First-principles data

DFT (PBEsol) gives La2CuAu (space group Amm2) a ρ(300 K) of 63 μΩ·cm.
r2SCAN meta-GGA gives Tl2ZnF4 (space group I4/mmm) a directionally averaged hole effective mass (harmonic mean) of 1.632 mₑ.
r2SCAN+rVV10 gives Mg3Nb2O8 (space group R-3m) (remark: doubtful) a directionally averaged hole effective mass (harmonic mean) of 2.415 mₑ.
r2SCAN meta-GGA predicts that IrSnSe (space group P21/c) has a minimum optical phonon frequency ω_min at the Γ point (imaginary modes negative) of 84.09 cm⁻¹.
r2SCAN meta-GGA predicts that Hg2CuTi-type Ti2CoSi (using the Ti2CoGa cell parameters) (remark: without LO-TO splitting) has an ω_max(Γ) of 316 cm⁻¹.
DFT-LDA predicts that CuAu-ordered GaAlAs2 (under 4 GPa pressure) has a mean atomic volume of 21 Å3/atom.
r2SCAN+D3(BJ) gives InSiTe2S (space group C2) (under 0.5 GPa pressure) a mean atomic volume of 28 Å3/atom.
r2SCAN+D3(BJ)-ATM gives Na3VS2Se2 (space group Cmm2) an E_f of -1.1 eV per atom.
HSE06 hybrid DFT gives TaWGe (space group P4/nmm) a mean atomic volume of 16 Å3/atom.
LDA+U gives CsMgInBr2Cl4 (space group C2) a calculated VBM–CBM gap of 3.4 eV.
SevenNet-0+D3(BJ) (machine-learned potential) predicts that lithium hafnate (space group Cmmm) has a minimum optical phonon frequency ω_min at the Γ point (imaginary modes negative) of 196.2 cm⁻¹.
DFT (PBEsol) gives Mg2YAg3 (space group P4/mmm) a calculated VBM–CBM gap of 0.0 eV.
DFT (PBEsol) predicts that In2Ni2Te (space group P-6m2) has a magnetization M of 0.1 μB per atom.
DFT (PBEsol) predicts that Mn2Co3Tl (space group Cmmm) has a DOS within ~0.2 eV of E_F of 0.809 states/eV per atom, a spin polarization P close to the Fermi level of 30.16 %, a Voigt–Reuss–Hill shear modulus of 78.45 GPa, a VRH-averaged elastic modulus E of 206.0 GPa, a maximum local spin moment of 2.828 μB and a ν_VRH of 0.313.
Experiment gives ZnSe (F-43m) an electronic permittivity of 5.7 and a refractive index of 2.4 (at 2500 nm). N12 predicts that ZnSe (space group I4/m) has a one-third of the trace of the high-frequency dielectric tensor of 5.825 and a static refractive index n(0) averaged over directions of 2.414.
GFN1-xTB (tight binding) gives C3Si7 (space group I-4m2) a minimum optical phonon frequency ω_min at the Γ point (imaginary modes negative) of -858.8 cm⁻¹.
r2SCAN meta-GGA predicts that Cd2Hg3STe4 (space group Cm) ([010] axis strained uniaxially by -0.8%) has a strain-induced change in total energy of 0.268 meV/atom and a σ (uniaxial, tension positive) of -0.322 GPa.
EAM (force field) predicts that WPt2 (space group Immm) (at 4 GPa) has a minimum optical phonon frequency ω_min at the Γ point (imaginary modes negative) of 71.52 cm⁻¹.
DFT (PBEsol) predicts that MgSnBr6 (space group R-3) (under biaxial strain of -3% in the (0001) plane) has a minimum optical phonon frequency ω_min at the Γ point (imaginary modes negative) of 46.31 cm⁻¹.
DFT (PBEsol) gives VAu (space group Pmma) a minimum optical phonon frequency ω_min at the Γ point (imaginary modes negative) of 81.61 cm⁻¹.
As measured, WO3 (P21/c) has a smallest direct gap of 3.5 eV (direct optical gap, photoelectrochemical). HSE06 hybrid DFT predicts that γ-tungsten(VI) oxide has a calculated direct band gap of 2.674 eV.
MVS predicts that Al5P3As2 (space group Imm2) (remark: doubtful) has an electron band mass of 0.32 mₑ.
MACE-MPA-0+D3(BJ) (machine-learned potential) predicts that Ca3BPO3 (space group P63/mmc) (remark: without LO-TO splitting) has an ω_max(Γ) of 1282 cm⁻¹.
DSH predicts that magnesium sulfide (space group P42/mnm) has a calculated VBM–CBM gap of 5.5 eV.